(110) face of bare molybdenum, ordered monolayer of the phosphonic acid C7H9O3P (R-PO(OH)2 → RPO3H* + ½ H2, R = benzyl) / optB88-vdW on rev-vdW-DF2 geometries (remark: this kind of calculation missed its lab check) / packing density with the lowest energy per molecule (out of 3.58, 4.09 and 4.77) 4.09 molecules/nm²
Y-doped antipolar Pbca HfO₂ (Y on 12.5% of cation sites, compensating vacancies on 3.12% of O sites) with the dopants filling adjacent cation planes normal to the polar-phase c axis one after another, stress-free, Hf28Y4O62 cell / DFT-PBEsol / shortest edge of the pseudocubic cell 5.040 Å / middle edge of the pseudocubic cell 5.096 Å / longest edge of the pseudocubic cell 5.216 Å
hydroxylated α-Al₂O₃(0001) surface with 15.3 bridging OH groups per nm², band of the bend of CH bonded to two C (mixed with the C-C stretch of CH bonded to two C; the highest in wavenumber of 9 such; one mode per cell) at the reacting site after the step O-H* + SiPh(OMe)3 → O-SiPh(OMe)2* + MeOH, 1.4 nm² cell / rev-vdW-DF2 (remark: such values missed their lab check in r2SCAN+rVV10; the product may have lower forms) / harmonic wavenumber 1473 cm-1
C on Ga's site with added H near the interface of Al2O3 on GaN(0001), 3.3 Å into the GaN from interface 1, the Ga face, (0001), of GaN against Al2O3 / TASK (remark: one site in one model; one charge is only metastable; the passivant doesn't stay bonded at the defect; includes a wider rearrangement of the stack; the same calculation in HSE06 missed its lab check) / transition level above valence band of GaN (+3/+2) -1.14 eV